{"compound": "ScCoGe", "system": "(10-10)-cut slab, about 11 Å thick (on the ordered crystal's own axes), with Hf for the outermost Sc", "method": "DFT (PBEsol)", "density of states within about 0.2 eV of the Fermi level [states/eV per atom]": 0.779, "spin polarisation near the Fermi level [%]": -2.29}
{"compound": "Pd2AuCu2", "space_group": "C2/m", "system": "(001) surface, 12.9 Å film", "method": "r²SCAN+SOC", "work function [eV]": 4.6}
{"compound": "Tl2CrFCl3", "space_group": "Immm, no. 71", "method": "HISS", "net magnetic moment [μB per atom]": 0.6}
{"compound": "MgRh4Ge6", "space_group": "I-42m", "method": "DFT (r2SCAN)", "density of states within about 0.4 eV of the Fermi level [states/eV per atom]": 0.204}
{"compound": "NbPd2", "system": "(110)-cut slab, about 9 Å thick", "method": "HSE12s", "density of states within about 0.2 eV of the Fermi level [states/eV per atom]": 0.563}
{"compound": "face-centered cubic Rh", "system": "substitutional vanadium, 12.5% V", "method": "vdW-DF", "density of states within about 0.4 eV of the Fermi level [states/eV per atom]": 1.135}
{"compound": "TiRuPtAl", "space_group": "P4mm", "system": "(110) surface, 4.4 Å film", "method": "hybrid DFT (HSE06)", "density of states within about 0.2 eV of the Fermi level [states/eV per atom]": 0.485}
{"compound": "Ba2MnCrP4O14", "space_group": "P1, no. 1", "method": "hybrid DFT (HSE06)", "volume [Å³ per atom]": 13}
{"compound": "gamma-TiAl", "space_group": "P4/mmm, no. 123", "method": "mTASK", "density of states within about 0.4 eV of the Fermi level [states/eV per atom]": 0.728}
{"compound": "Hf4FeGa", "space_group": "P4/mcc, no. 124", "system": "Pb_Ga, 1 in 4", "method": "DFT-LDA", "density of states within about 0.4 eV of the Fermi level [states/eV per atom]": 1.081}
{"compound": "Mg2RhSi (10-10)", "space_group": "P63/mmc, no. 194", "system": "3.6 Å film", "method": "DFT (r2SCAN)", "mean distance to the nearest neighbour [Å]": 2.398, "distance between the film's outermost nuclei [Å]": 2.686, "shortest distance between two atoms [Å]": 2.179}
{"compound": "Mo2NiAl9", "space_group": "P1, no. 1", "system": "neutral N_i, 36-atom cell", "method": "HSE12s", "density of states within about 0.4 eV of the Fermi level [states/eV per atom]": 0.256}
{"compound": "Ta4VGe3", "space_group": "I4/mcm", "method": "PET-OMAD-S (machine-learned potential)", "remark": "without LO-TO splitting", "highest zone-center phonon frequency [cm⁻¹]": 334}
{"compound": "LaSc3Al8", "space_group": "Cm, no. 8", "system": "neutral Va_Sc (next to 12 Al and 4 Sc), 36-atom cell, from the pure elements", "method": "hybrid DFT (HSE06)", "remark": "doubtful: it includes the strain energy of another functional's geometry", "formation energy [eV]": 2.7}
{"compound": "MgNiN", "space_group": "P4/mmm", "system": "(110) surface, 8.8 Å film", "method": "DFT-LDA", "net magnetic moment [μB per atom]": 0.0}
{"compound": "Fr5BrClI3", "space_group": "Cm, no. 8", "method": "hybrid DFT (HSE06)", "theoretical band gap [eV]": 4.5}
{"compound": "Mg3AuZn2", "space_group": "P4/mmm, no. 123", "system": "Cd_Zn, 1 in 8", "method": "DFT (r2SCAN)", "density of states within about 0.4 eV of the Fermi level [states/eV per atom]": 0.272}
{"compound": "vacancy-ordered double perovskite Rb2ZrCl6 (111)", "system": "5.8 Å film", "method": "SevenNet-l3i5+D3(BJ) (machine-learned potential)", "surface energy [J/m²]": 0.1}
{"compound": "HfTi4C5", "space_group": "I4/mmm, no. 139", "method": "r²SCAN+rVV10", "density of states within about 0.2 eV of the Fermi level [states/eV per atom]": 0.131}
{"compound": "LaCu2SnSb", "space_group": "Cmme, no. 67", "system": "Zn_Cu (5-fold site), 1 in 12", "method": "r²SCAN+SOC", "remark": "doubtful: it includes the strain energy of another functional's geometry", "substitution energy [eV]": 0.5}
{"compound": "Na3LiI4", "space_group": "Cmmm", "system": "Cd substituting for Na (site 2 of 2), 1 in 12", "method": "DFT (PBEsol)", "net spin moment of the cell [μB]": 0.925, "largest spin moment on one atom [μB]": 0.405}
{"compound": "Mg2NiBr6", "space_group": "C2/m", "system": "Cl substituting for Br (next to 2 Mg and 1 Ni), 1 in 18", "method": "rVV10", "substitution energy [eV]": -0.4}
{"compound": "beta-OsP4", "space_group": "P-1", "system": "(001) surface, 18.7 Å film", "method": "DFT (r2SCAN)", "mean distance to the nearest neighbour [Å]": 2.217, "distance between the film's outermost nuclei [Å]": 17.82, "shortest distance between two atoms [Å]": 2.157}
{"compound": "Hf5S6Te4", "space_group": "P3m1, no. 156", "system": "Se_S (site 2 of 6), 1 in 18", "method": "HSE06+D3(BJ)", "remark": "doubtful: it includes the strain energy of another functional's geometry", "substitution energy [eV]": 0.4}
{"compound": "Zn2Sn2SiGeO10", "space_group": "C2, no. 5", "method": "DFT (r2SCAN)", "mean electron effective mass [electron masses]": 0.31}
{"compound": "ThCdNAs", "space_group": "R-3m, no. 166", "system": "S_N, 1 in 8", "method": "hybrid DFT (HSE06)", "theoretical widest gap near the Fermi level [eV]": 0.625, "theoretical gap between filled and empty levels [eV]": 0.625, "net spin moment of the cell [μB]": 1, "largest spin moment on one atom [μB]": 0.054}
{"compound": "pyrite-type PbO2", "space_group": "Pa-3, no. 205", "system": "Rh_Pb, 1 in 8", "method": "hybrid DFT (HSE06)", "remark": "doubtful: the moment doesn't fit the electron count, so bands are partly filled on this k-mesh", "theoretical gap between filled and empty levels [eV]": 0.000, "net spin moment of the cell [μB]": 1.25, "largest spin moment on one atom [μB]": 0.826}
{"compound": "BiSb3S2Se4", "space_group": "Pm", "method": "rVV10", "bulk modulus [GPa]": 36}
{"compound": "CaGa2As2O7", "space_group": "R32", "system": "neutral O vacancy (2-fold site), 36-atom cell, from the pure elements", "method": "SevenNet-0+D3(BJ) (machine-learned potential)", "formation energy [eV]": 3.2}
{"compound": "MnAlSi", "space_group": "I4mm, no. 107", "method": "PET-OMat-S (machine-learned potential)", "formation energy [eV per atom]": -0.4}
{"compound": "Ta3Ru", "space_group": "P4/mmm, no. 123", "system": "Ag_Ru, 1 in 8", "method": "DFT (PBEsol)", "substitution energy [eV]": 2.3}
{"compound": "SnGeTe2", "space_group": "Pm, no. 6", "system": "neutral Ge_Sn (site 2 of 2), 32-atom cell, from the pure elements", "method": "MS1", "remark": "doubtful: it includes the strain energy of another functional's geometry", "formation energy [eV]": 0.3}